Q: What does r2SCAN+U give for Fe3BO6 (Pnma)?
A: The modulus of rigidity is 94 GPa and the E-modulus is 244 GPa.

Q: What does DFT-PBE give for hexagonal niobium monoxide (P63/mmc, #194)?
A: The modulus of rigidity is 108.7 GPa and the E-modulus is 286 GPa.